First-principles data

r2SCAN predicts that B2 MgHg has an E_f of -0.23 eV/atom. In experiments on it, the formation enthalpy is -56.3 kJ/mol for MgHg, or -0.292 eV/atom (298 K, Knudsen effusion mass spectrometry).

r2SCAN+rVV10 predicts that Cs10Hf5O2F30 [C2/m] has an E_f of -3.49 eV/atom.

r2SCAN+U predicts that Ni6SiO8 [Fm-3m] has an E_f of -1.60 eV/atom.

r2SCAN+rVV10 predicts that WBSe3 [R3m] has an E_f of -0.45 eV/atom.

HSE06 gives HgCd3Sb3As2P3 [P2_1] an E_f of -0.05 eV/atom.

r2SCAN predicts that SrHf2N3 [P-3m1] has an E_f of -1.72 eV/atom.

r2SCAN+U predicts that Li2CoFeO4 [P2/m] has an E_f of -1.79 eV/atom.

r2SCAN predicts that Ti3Mn3GaGe2 [P-62m] has an E_f of -0.54 eV/atom.

r2SCAN+rVV10 predicts that Na11Bi5O11 [Cm] has an E_f of -1.41 eV/atom.

r2SCAN gives Fe8Co7Pd [Pm-3m] an E_f of -0.17 eV/atom.

HSE06 gives PtGaIrTeS2 [P21] an E_f of -0.54 eV/atom.

r2SCAN gives Cs8SnSb4 [Fd-3m] an E_f of -0.58 eV/atom.

r2SCAN predicts that Os2B [P6_3/mmc] has an E_f of -0.12 eV/atom.

r2SCAN predicts that Mg(IO3)2 [Pa-3] has an E_f of -0.95 eV/atom.

r2SCAN gives YScH2O2 [P-4m2] an E_f of -2.42 eV/atom.

r2SCAN gives Mo3O7F2 [Amm2] an E_f of -2.29 eV/atom.

HSE06+D3 predicts that palladium phosphide sulfide [Pbcn] has an E_f of -0.56 eV/atom.

r2SCAN predicts that La2Ti4O11 [P31c] has an E_f of -3.45 eV/atom.

r2SCAN gives LiGaN [P-3m1] an E_f of -0.55 eV/atom.

r2SCAN+U gives Y3Cu3O8 [Cmc2_1] an E_f of -2.43 eV/atom.

r2SCAN predicts that TiMo4Al3 [Im-3m] has an E_f of 0.00 eV/atom.

r2SCAN gives LiCaSn [P-6m2] an E_f of -0.64 eV/atom.

HSE06 predicts that Al4Rh2O9 [C2/m] has an E_f of -2.36 eV/atom.

r2SCAN gives Cr4TiMoN6 [Pmmn] an E_f of -0.97 eV/atom.

r2SCAN+rVV10 gives HgGaGeSi4As3 [P1] an E_f of -0.05 eV/atom.

r2SCAN predicts that Mg2SnBi4 [R3m] has an E_f of -0.06 eV/atom.

HSE06 gives HfW2Be2C4 [P-3m1] an E_f of -0.22 eV/atom.

r2SCAN gives Ba3BiN4 [Immm] an E_f of -0.66 eV/atom.

HSE06 gives Cs2MoSiN4 [F-43m] an E_f of -0.63 eV/atom.

HSE06+D3 gives PtSnSe4 [P-3m1] an E_f of -0.44 eV/atom.

r2SCAN+U predicts that Fe5O6 [P2_1/c] has an E_f of -1.53 eV/atom.

r2SCAN gives HfIr6InB [F-43m] an E_f of -0.53 eV/atom.